Computed values

We ran r2SCAN with HSE06 band edges on the V_{B} defect in Sr3SbBO3 (#194) (under the most favorable growth conditions for the defect) and found that its charge-state 0 formation energy (EF at the VB maximum) is 7.18 eV, its charge-state -1 formation energy (EF at the VB maximum) is 7.25 eV, its charge-state -2 formation energy (EF at the VB maximum) is 8.09 eV and its charge-state -3 formation energy (EF at the VB maximum) is 9.36 eV.

We ran r2SCAN+rVV10 with HSE06 band edges on the F_{Te} defect in AgCuAl2Te4 (#82) (under the most favorable growth conditions for the defect) and found that its charge-state +1 formation energy (EF at the VB maximum) is 1.66 eV, its charge-state 0 formation energy (EF at the VB maximum) is 2.97 eV, its charge-state -1 formation energy (EF at the VB maximum) is 3.87 eV, its charge-state -2 formation energy (EF at the VB maximum) is 5.83 eV and its charge-state -3 formation energy (EF at the VB maximum) is 8.14 eV.